Simulation summary

Task: estimate the DFT-r2SCAN result for LiBaSrO6I (space group R3) (remark: doubtful).
Answer: static permittivity 19.3

Task: estimate the LAK result for ZrRu2Si2 (space group I4/mmm) (remark: doubtful: it includes the strain energy of another functional's geometry).
Answer: energy of formation -0.83 eV/atom

Task: estimate the DFT-PBEsol result for BaCd5 (space group P6/mmm).
Answer: phonon-limited resistivity at 300 K 22.9 μΩ cm

Task: estimate the MACE-MPA-0 (machine-learned potential) result for CrMn2Ru (space group Fm-3m).
Answer: energy of formation 0.03 eV/atom

Task: estimate the OFR2 result for Ti3PtN (space group Pm-3m).
Answer: computed band gap 0.00 eV

Q: What does EAM (force field) give for FeNi7 (space group Fm-3m)?
A: The shear modulus (Hill average) is 78.10 GPa, the Young's modulus (Hill average) is 203.3 GPa, the elastic constant C11 is 223.7 GPa, the elastic constant C12 is 144.1 GPa, the elastic constant C44 is 122.3 GPa and the Poisson's ratio (Hill average) is 0.301.

Q: What does EV93 give for rubidium lithium molybdate (space group I-4)?
A: The mean electron mass is 2.65 m_e.

Q: What does DFT (LDA) give for WV2Ru5 (space group Fmm2)?
A: The density of states within about 0.2 eV of the Fermi level is 0.984 states/eV per atom.

Q: What does DFT-r2SCAN give for Pd3InC (space group Pm-3m)?
A: The energy of formation is -0.03 eV/atom.

Task: estimate the DFT (LDA) result for Y2InAlS6 (space group R3).
Answer: energy of formation -1.52 eV/atom

Task: estimate the DFT (LDA) result for Ga2SnTe (space group I-42d) (remark: without LO-TO splitting).
Answer: top optical phonon 248 cm-1

Task: estimate the BEEF-vdW result for Ti2PdNiZn2In2 (space group P-4m2).
Answer: density of states within about 0.2 eV of the Fermi level 0.572 states/eV per atom

Task: estimate the PET-MAD-S 1.6+D3(BJ) (machine-learned potential) result for AlSiP (space group P3m1) (biaxially strained by -4.5% in the (0001) plane).
Answer: mean lattice thermal conductivity at 300 K 99.79 W/(m K), lattice thermal conductivity across the c axis at 300 K 101.1 W/(m K), lattice thermal conductivity along the c axis at 300 K 97.18 W/(m K) and mean lattice thermal conductivity at 300 K with a single isotope of each element 101.2 W/(m K)

Task: estimate the PET-OMat-S+D3(BJ) (machine-learned potential) result for delta-gallium(II) selenide (space group P63mc) (ε_[1-100] = -1%, uniaxial) (remark: without LO-TO splitting).
Answer: top optical phonon 302 cm-1
When unstrained GaSe (ε, P-6m2) is measured, the highest zone-centre phonon is 308 cm⁻¹ (298 K, A1' mode, Raman).

Task: estimate the DFT-PBEsol result for BaIn2O4 (space group Fd-3m).
Answer: static permittivity 11.2

Q: What does DFT (LDA) give for ordered Mg0.5Cd0.5Te (space group P-4m2) (remark: doubtful: it includes the strain energy of another functional's geometry)?
A: The energy of mixing from CdTe and MgTe in the F-43m structure is 2.867 meV/atom.

Task: estimate the DFT-HSE06 result for RuPb2 (space group I4/mcm) (at 3 gigapascals).
Answer: lowest optical phonon at the zone centre (negative if imaginary) 65.67 cm⁻¹

Task: estimate the DFT-r2SCAN result for Ca2PdZn3 (space group R-3m).
Answer: lattice constant a 5.407 Å, lattice constant c 13.60 Å, density 5.535 g/cm³ and mean distance to the nearest neighbour 2.868 Å

Task: estimate the AM05 result for NaLa2TaS6 (space group P21/c) (remark: doubtful: it includes the strain energy of another functional's geometry).
Answer: energy of formation -1.64 eV/atom

Task: estimate the r2SCAN+rVV10 result for V3S2 (space group I4/mmm).
Answer: volume 14.6 Å³/atom

Q: What does AM05 give for AlNbO4 (space group F-43m)?
A: The lowest optical phonon at the zone centre (negative if imaginary) is 54.42 cm⁻¹, the mean electronic relative permittivity is 2.301, the long-wavelength refractive index (mean over directions) is 1.517 and the birefringence (extraordinary less ordinary index) is 0.000.

Task: estimate the DFT-HSE06 result for InAu2Sb (space group Pm) (remark: doubtful: it includes the strain energy of another functional's geometry).
Answer: energy of formation -0.10 eV/atom

Task: estimate the DFT-PBEsol result for Sr2Zn2In2Cd3Ga (space group C2).
Answer: lowest optical phonon at the zone centre (negative if imaginary) 44.35 cm⁻¹

Task: estimate the TM result for hexagonal Sb2Te (space group P-3m1) (+0.8% uniaxial strain along [1-100]).
Answer: density of states within about 0.2 eV of the Fermi level 0.071 states/eV per atom

Q: What does B1WC give for BCT-zinc(II) oxide?
A: The computed smallest direct gap is 2.191 eV.
As measured, ZnO (P63mc) has a band gap of 3.2 eV (300 K).

Task: estimate the optB88-vdW result for Cs2LiSb (space group F-43m).
Answer: energy of formation -0.41 eV/atom

Q: What does DFT-r2SCAN give for TiPtCu2 (space group P4/mmm)?
A: The energy of formation is -0.32 eV/atom.

Q: What does MACE-MPA-0 (machine-learned potential) give for ScPtGa (space group P63/mmc) (constrained to the TiPtGa lattice) (remark: without LO-TO splitting)?
A: The top optical phonon is 322 cm-1.

Task: estimate the DFT-PBEsol result for GePb5C2 (space group P3m1).
Answer: density of states within about 0.2 eV of the Fermi level 0.320 states/eV per atom

Task: estimate the DFT-r2SCAN result for Ga2SSe2 (space group I41md).
Answer: volume 27.7 Å³/atom

Q: What does DFT-PBEsol give for Sr3SnSe4 (space group Cmmm)?
A: The static permittivity is 23.0.

Q: What does DFT-r2SCAN give for Y10ZnIn (space group I4/mmm)?
A: The energy of formation is -0.14 eV/atom.